Formula & System & Functional & Remark & Result \\
\hline
short-circuited Pt(001)/KNbO$_{3}$(001)/Pt(001) capacitor with a tetragonal P4mm film & 17 cation planes thick, ending in NbO2, fcc Pt strained to fit the film, abrupt single-domain model, planes counted from the interface that the polarization points away from & r2SCAN+rVV10 & not checked against measurements & DOS(E$_{F}$) of cation plane 7 0.013 per eV per cation; DOS(E$_{F}$) of cation plane 8 0.00048 per eV per cation; DOS(E$_{F}$) of cation plane 9 0.049 per eV per cation; DOS(E$_{F}$) of cation plane 10 0.0013 per eV per cation; DOS(E$_{F}$) of cation plane 11 0.12 per eV per cation; DOS(E$_{F}$) of cation plane 12 0.0028 per eV per cation \\
metal–ferroelectric–metal stack (P4mm KNbO$_{3}$ (001) film, RhAl (001) electrodes with Rh termination, short-circuited) & t$_{FE}$ = 17 cation layers, KO-terminated, RhAl (CsCl type) strained to the FE lattice, sharp interfaces, single domain, layer index starting at the interface at the tail of P & r2SCAN+rVV10 & not checked against measurements; the electrode is strained by up to 5.6% & DOS(E$_{F}$) of cation plane 7 4.9e-07 per eV per cation; DOS(E$_{F}$) of cation plane 8 1.1e-05 per eV per cation; DOS(E$_{F}$) of cation plane 9 1.7e-07 per eV per cation; DOS(E$_{F}$) of cation plane 10 1.9e-05 per eV per cation; DOS(E$_{F}$) of cation plane 11 6.9e-07 per eV per cation; DOS(E$_{F}$) of cation plane 12 0.00014 per eV per cation \\
capacitor stack at 0 V (film: wurtzite GaN (0001), both electrodes: B-terminated TiB$_{2}$ (0001)) & AlB$_{2}$-structure TiB$_{2}$ strained onto a film of 8 cation planes, atomically abrupt contacts, single-domain state, plane numbering follows the polarization direction & r2SCAN+rVV10 & not checked against measurements; the electrode is strained by up to 5.2% & DOS(E$_{F}$) of cation plane 7 0.0043 per eV per cation; DOS(E$_{F}$) of cation plane 8 0.018 per eV per cation \\
MFM capacitor of tetragonal (P4mm) BaTiO$_{3}$ (001) with its TiN(001) top and bottom electrodes shorted & 17 cation planes thick, ending in TiO2, rock-salt TiN strained to fit the film, abrupt single-domain model, planes counted from the interface that the polarization points away from & r2SCAN+rVV10 & not checked against measurements; the electrode is strained by up to 6.1% & DOS(E$_{F}$) of cation plane 7 0.10 per eV per cation; DOS(E$_{F}$) of cation plane 8 0.0016 per eV per cation; DOS(E$_{F}$) of cation plane 9 0.15 per eV per cation; DOS(E$_{F}$) of cation plane 10 0.0028 per eV per cation; DOS(E$_{F}$) of cation plane 11 0.28 per eV per cation; DOS(E$_{F}$) of cation plane 12 0.0048 per eV per cation \\
a shorted capacitor of tetragonal (P4mm) KNbO3 (001) between V(001) electrodes & 17 cation planes thick, ending in NbO2, bcc V strained to fit the film, abrupt single-domain model, planes counted from the interface that the polarization points away from & r2SCAN+rVV10 & not checked against measurements; the electrode is strained by up to 5.8% & DOS(E$_{F}$) of cation plane 7 0.00042 per eV per cation; DOS(E$_{F}$) of cation plane 8 5.9e-06 per eV per cation; DOS(E$_{F}$) of cation plane 9 0.00012 per eV per cation; DOS(E$_{F}$) of cation plane 10 3.8e-06 per eV per cation; DOS(E$_{F}$) of cation plane 11 0.00035 per eV per cation; DOS(E$_{F}$) of cation plane 12 2e-05 per eV per cation \\
a shorted capacitor of polar (Pca21) Hf0.5Zr0.5O2 (001) between Mo(110) electrodes & 8 cation planes thick, ordered alloy, bcc Mo strained to fit the film, abrupt single-domain model, polarization counted from cubic fluorite, with 1/2 F added for each outermost cation at its top interface, polarized toward the top interface, planes counted from the interface that the polarization points away from & r2SCAN+rVV10 & not checked against measurements & DOS(E$_{F}$) of cation plane 7 0.0052 per eV per cation; DOS(E$_{F}$) of cation plane 8 0.13 per eV per cation \\
a shorted capacitor of wurtzite AlN (0001) between Si-ended CoSi2(001) electrodes & 8 cation planes thick, fluorite-type CoSi2 strained to fit the film, abrupt single-domain model, planes counted from the interface that the polarization points away from & r2SCAN+rVV10 & not checked against measurements; an electrode reconstructed & DOS(E$_{F}$) of cation plane 7 0.0032 per eV per cation; DOS(E$_{F}$) of cation plane 8 0.014 per eV per cation \\
metal–ferroelectric–metal stack (P4mm BaTiO$_{3}$ (001) film, RuAl (001) electrodes with Ru termination, short-circuited) & t$_{FE}$ = 17 cation layers, TiO$_{2}$-terminated, RuAl (CsCl type) strained to the FE lattice, sharp interfaces, single domain, layer index starting at the interface at the tail of P & r2SCAN+rVV10 & not checked against measurements; the electrode is strained by up to 5.9% & DOS(E$_{F}$) of cation plane 7 6e-05 per eV per cation; DOS(E$_{F}$) of cation plane 8 8.6e-07 per eV per cation; DOS(E$_{F}$) of cation plane 9 4.6e-05 per eV per cation; DOS(E$_{F}$) of cation plane 10 3.1e-06 per eV per cation; DOS(E$_{F}$) of cation plane 11 0.00045 per eV per cation; DOS(E$_{F}$) of cation plane 12 2.8e-05 per eV per cation \\
short-circuited Ru(0001)/Pca2_1-Hf$_{0.5}$Zr$_{0.5}$O$_{2}$(111)/Ru(0001) heterostructure & 8 cation planes thick, ordered alloy, hcp Ru strained to fit the film, abrupt single-domain model, polarization counted from cubic fluorite, planes counted from the interface that the polarization points away from & r2SCAN+rVV10 & not checked against measurements & DOS(E$_{F}$) of cation plane 7 0.0062 per eV per cation; DOS(E$_{F}$) of cation plane 8 0.12 per eV per cation \\
capacitor stack at 0 V (film: wurtzite Ga$_{0.67}$Sc$_{0.33}$N (0001), both electrodes: Mo-terminated MoN (0001)) & 8 cation planes thick, ordered alloy with zigzag chains of the rarer cation, NiAs-type MoN strained to fit the film, single domain, planes counted from the interface that the polarization points away from & r2SCAN+rVV10 & not checked against measurements; an interface reacted & DOS(E$_{F}$) of cation plane 7 0.011 per eV per cation; DOS(E$_{F}$) of cation plane 8 0.063 per eV per cation \\
Al(111)/wz-Al$_{0.67}$Sc$_{0.33}$N(0001)/Al(111) heterostructure under short-circuit conditions & 8 cation planes thick, ordered alloy with zigzag chains of the rarer cation, fcc Al strained to fit the film, abrupt single-domain model, with 1 N removed and 1 O added for each outermost cation at its top interface, polarized toward the top interface, planes counted from the interface that the polarization points away from & r2SCAN+rVV10 & not checked against measurements; an electrode reconstructed & DOS(E$_{F}$) of cation plane 7 0.014 per eV per cation; DOS(E$_{F}$) of cation plane 8 0.21 per eV per cation \\
tetragonal BaTiO$_{3}$(001) film (space group P4mm) between two short-circuited SrO-terminated SrRuO$_{3}$(001) electrodes & 17 cation planes thick, ending in TiO2, cubic perovskite SrRuO3 strained to fit the film, abrupt single-domain model, with Al in place of all the outermost cations at its top interface, polarized toward the top interface, reached by spontaneous reversal from the opposite polarity, planes counted from the interface that the polarization points away from & r2SCAN+rVV10 & not checked against measurements & DOS(E$_{F}$) of cation plane 7 7.4e-07 per eV per cation; DOS(E$_{F}$) of cation plane 8 1.7e-08 per eV per cation; DOS(E$_{F}$) of cation plane 9 7.6e-07 per eV per cation; DOS(E$_{F}$) of cation plane 10 4.1e-08 per eV per cation; DOS(E$_{F}$) of cation plane 11 8.4e-06 per eV per cation; DOS(E$_{F}$) of cation plane 12 1.3e-06 per eV per cation \\
short-circuited HfN(111)/Al$_{0.67}$Sc$_{0.33}$N(0001)/HfN(111) capacitor with a wurtzite film and N-terminated electrodes & 8 cation layers thick, ordered alloy with zigzag minority-cation chains, rocksalt HfN strained to match the film, abrupt interfaces, single domain, layers numbered from the interface the polarization points away from & r2SCAN+rVV10 & not checked against measurements; an electrode reconstructed & DOS(E$_{F}$) of cation plane 7 0.00019 per eV per cation; DOS(E$_{F}$) of cation plane 8 0.00085 per eV per cation \\
short-circuited MoSi$_{2}$(110)/wurtzite AlN(0001)/MoSi$_{2}$(110) capacitor & 8 cation planes thick, tetragonal MoSi2 strained to fit the film, abrupt single-domain model, polarized from bottom to top, with one N moved from the film's outermost layer into the electrode at the bottom interface, one per 75 Å², neutral cell, planes counted from the interface that the polarization points away from & r2SCAN+rVV10 & not checked against measurements; an electrode reconstructed & DOS(E$_{F}$) of cation plane 7 0.0066 per eV per cation; DOS(E$_{F}$) of cation plane 8 0.021 per eV per cation \\
short-circuited ZrB$_{2}$(0001)/Hf$_{0.5}$Zr$_{0.5}$O$_{2}$(001)/ZrB$_{2}$(0001) capacitor with a polar Pca2_1 film and Zr-terminated electrodes & 8 cation planes thick, ordered alloy, AlB2-type ZrB2 strained to fit the film, abrupt single-domain model, polarization counted from cubic fluorite, planes counted from the interface that the polarization points away from & r2SCAN+rVV10 & not checked against measurements; the film became distorted at an interface & DOS(E$_{F}$) of cation plane 7 0.069 per eV per cation; DOS(E$_{F}$) of cation plane 8 0.26 per eV per cation \\
capacitor stack at 0 V (film: wurtzite AlN (0001), both electrodes: Mo-terminated MoN (0001)) & NiAs-structure MoN strained onto a film of 8 cation planes, atomically abrupt contacts, single-domain state, plane numbering follows the polarization direction & r2SCAN+rVV10 & not checked against measurements & DOS(E$_{F}$) of cation plane 7 0.0084 per eV per cation; DOS(E$_{F}$) of cation plane 8 0.035 per eV per cation \\